Simulation summary

At the HSE12s level, the (001) surface of KNaZnSe2 in C2/c (5.4 Å film) shows a valence band maximum below the vacuum level of 5.2 eV.
According to WC, a (100)-oriented surface of tetragonal Rb<sub>4</sub>OBr<sub>2</sub> in I4/mmm, No. 139 (8.1 Å film) has a valence band maximum below the vacuum level of 2.3 eV.
At the PBEsol level, a (11-20)-oriented surface of trigonal ordered KHgAs<sub>0.5</sub>Sb<sub>0.5</sub> in P3m1, No. 156 (9.3 Å film) shows a valence band maximum below the vacuum level of 3.9 eV.
At the LDA level, a sheet of TlCuSe in P4/nmm (1 layer) shows a valence band maximum below the vacuum level of 3.5 eV.
According to PBEsol, a (100)-oriented surface of tetragonal ordered Cd<sub>0.8</sub>Zn<sub>0.2</sub>Te in I-4, No. 82 (20.2 Å film) has a valence band maximum below the vacuum level of 5.2 eV.
According to r2SCAN+D4, a (10-11)-oriented surface of trigonal RaSb<sub>2</sub>O<sub>6</sub> in P-31m, No. 162 (11.0 Å film) has a valence band maximum below the vacuum level of 7.0 eV.
At the LDA level, the (110) surface of RbAlS2 in Ama2 (13.1 Å film) shows a valence band maximum below the vacuum level of 5.5 eV.
According to HSE06, a nanosheet of Zr<sub>3</sub>S<sub>5</sub>Te has a valence band maximum below the vacuum level of 6.5 eV.
According to HSE06, a (010)-oriented surface of monoclinic K<sub>2</sub>CaSn<sub>2</sub>S<sub>4</sub> in C2/m, No. 12 (6.0 Å film) has a valence band maximum below the vacuum level of 4.6 eV.
At the LDA level, a nanosheet of trigonal PoSbBr in P3m1, No. 156 (1 layer) (remark: doubtful) shows a valence band maximum below the vacuum level of 6.6 eV.
According to PBEsol, a (010)-oriented surface of monoclinic K<sub>2</sub>Cd<sub>3</sub>SnP<sub>4</sub> in Cm, No. 8 (4.3 Å film) has a valence band maximum below the vacuum level of 3.4 eV.
At the HSEsol level, a (001)-oriented surface of orthorhombic CsI<sub>2</sub>Br in Pnma, No. 62 (4.8 Å film) shows a valence band maximum below the vacuum level of 6.8 eV.